r2SCAN+rVV10 predicts that Sr$_{2}$GeTcO$_{6}$ (space group Cmmm) has a maximum local moment m$_{max}$ of 1.43 Bohr magnetons, a saturation magnetization of 0.00 T and a FM stabilisation energy against the most favourable competing order of -627 meV per magnetic atom.
r2SCAN+U gives Fe7O9F3 (space group P1) a maximum local moment m$_{max}$ of 3.94 Bohr magnetons and a FM stabilisation energy against the most favourable competing order of -239 meV per magnetic atom.